Calculated properties

amorphous oxide of In and Ga in the atomic ratio 3:1, O atom (bonded to 2 In and 1 Ga; 2.08 Å from the defect) at an O vacancy (charge 0; the missing O was bonded to 2 In and 2 Ga; nearest metals Ga at 1.7 Å, In at 2.3 Å, Ga at 2.4 Å, In at 2.5 Å and Ga at 3.5 Å) by DFT-r2SCAN (remark: such values missed their lab check; a learned potential made the glass; the structure isn't a minimum in HSE06; it may ionize in a larger cell) => ¹⁷O QCC (C_Q) 6.47 MHz, asymmetry parameter η of the electric field gradient tensor 0.59
oxygen-vacancy–hydrogen complex near the interface of an amorphous ZrO<sub>2</sub> film on amorphous Al<sub>2</sub>O<sub>3</sub>, a-Al<sub>2</sub>O<sub>3</sub> side of interface 1, d = 5.2 Å by DFT-r2SCAN (remark: one site in one model; includes a wider rearrangement of the stack; its depth differs with its charge; not checked against measurements) => hydrogen binding energy with respect to interstitial H 4.7 Å into amorphous Al<sub>2</sub>O<sub>3</sub> (positive = bound), Fermi level at the conduction-band minimum of amorphous ZrO<sub>2</sub> 0.32 eV